amorphous SiO2 with 4.1 OH per nm², reaction O-H* + HfCp(NMe2)3 → O-Hf(C5H5)(NMe2)2* + HNMe2 (HfCp(NMe2)3 = (cyclopentadienyl)tris(dimethylamido)hafnium) at a full inhibitor layer of (dimethylamino)trimethylsilane (bound by SiMe3(NMe2) + H* → SiC3H9* + C2H7N; 2.8 per nm²), less one molecule per cell,, 1.45 nm² cell / r2SCAN+rVV10 (remark: one patch of a glass that a learned potential made; the slab has a lower form) / reacting H-N distance at the transition state: 1.22 Å / reacting Hf-O distance at the transition state: 3.86 Å / reacting O-H distance at the transition state: 1.29 Å / reacting Hf-N distance at the transition state: 2.20 Å
a-Si3N4 with an areal density of 4.3 per nm² for NH2 and 4.3 per nm² for NH, reaction N-H* + Mo(NMe2)4 → N-Mo(NMe2)3* + HNMe2 (Mo(NMe2)4 = tetrakis(dimethylamido)molybdenum) at a full inhibitor layer of acetylacetone (enol) (bound by Hacac + NH2* → C5H7O2* + NH3; 3.4 per nm²), less one molecule per cell,, A = 1.16 nm² per cell / r2SCAN+rVV10 (remark: one patch of a glass that a learned potential made; the slab has a lower form) / shortest of the 4 reacting H–N distances at the transition state: 1.02 Å / reacting H-N distance at the transition state, longest of 4: 2.64 Å / TS Mo···N distance, shorter reacting contact: 2.12 Å / transition-state Mo-N distance of the reacting pairs, longer of the two: 2.29 Å
amorphous HfO2 with 6.7 OH per nm², reaction O-H* + HfCp(NMe2)3 → O-Hf(C5H5)(NMe2)2* + HNMe2 (HfCp(NMe2)3 = (cyclopentadienyl)tris(dimethylamido)hafnium) at a full inhibitor layer of butylamine (bound by BuNH2 + OH* → C4H10N* + H2O; 4.2 per nm²), less one molecule per cell,, 1.19 nm² cell / r2SCAN+rVV10 (remark: a surface atom is drawn up, over an unknown barrier; one patch of a glass that a learned potential made) / reacting H-N distance at the transition state: 1.54 Å / reacting Hf-O distance at the transition state: 2.24 Å / reacting O-H distance at the transition state: 1.09 Å / reacting Hf-N distance at the transition state: 2.24 Å
clean Ru(0001), reaction [C6H5N]H* + Hf(NEtMe)4 → [C6H5N]Hf(NEtMe)3* + HNEtMe (Hf(NEtMe)4 = tetrakis(ethylmethylamido)hafnium) at a full inhibitor layer of aniline (bound by aniline → C6H6N* + ½ H2; 1.9 per nm²), A = 1.57 nm² per cell / r2SCAN+rVV10 / TS H···N distance, shorter reacting contact: 1.31 Å / transition-state H-N distance of the reacting pairs, longer of the two: 1.33 Å / TS Hf···N distance, shorter reacting contact: 2.29 Å / transition-state Hf-N distance of the reacting pairs, longer of the two: 2.39 Å
a-TiO2 (4.1 OH/nm²), reaction O-H* + Hf(NMe2)4 → O-Hf(NMe2)3* + HNMe2 (Hf(NMe2)4 = tetrakis(dimethylamido)hafnium) at a full inhibitor layer of bis(dimethylamino)dimethylsilane (bound by SiMe2(NMe2)2 + H* → SiC4H12N* + C2H7N; 2.0 per nm²), less one molecule per cell,, A = 1.46 nm² per cell / r2SCAN+rVV10 (remark: an unconfirmed saddle; one patch of a glass that a learned potential made) / reacting H-N distance at the transition state: 1.94 Å / reacting Hf-O distance at the transition state: 2.34 Å / reacting O-H distance at the transition state: 0.98 Å / reacting Hf-N distance at the transition state: 2.16 Å